DFT results

formula; symmetry; system; functional; remark; result
barium magnesium oxide Ba4MgO5; I4/m; -; GGA-PBEsol; without LO-TO splitting; ω_max(Γ) 367 cm⁻¹
Ti2Bi intermetallic; I4/mmm; at 8 GPa; DFT-LDA; -; calculated E_gap 0.00 eV
AgGaS2; P3m1; -3% uniaxial strain along [11-20]; GLLB-SC; doubtful: the cells may differ in a second way, such as a distortion that only some of them made, so their differences needn't come from the stated change; effective mass of electrons 0.16 m₀
C40 CrSi2; -; +1.5% biaxial strain in the (0001) plane; r²SCAN; -; "E_strained − E_unstrained 7.277 meV atom⁻¹; half-trace of the in-plane stress tensor (compression negative) 6.493 GPa"
Al2B4PAs5; Cm; -; TASK; -; effective mass of electrons 0.29 m₀
molybdenum rhenium selenide MoReSe4; -; freestanding sheet, +0.5% uniaxial strain along a shortest lattice vector; PET-OMat-S (machine-learned potential); -; "E_strained − E_unstrained 0.099 meV atom⁻¹; 2D uniaxial stress σ (positive in tension) 0.246 N/m"
C10H8BrSb3O2; P21/m; -; HSE06+D3(BJ); doubtful: it includes the strain energy of another functional's geometry; E_form 0.25 eV per atom
C8H5BrN2O6; P-1; -; r2SCAN+D3(BJ); doubtful; effective mass of electrons 8.05 m₀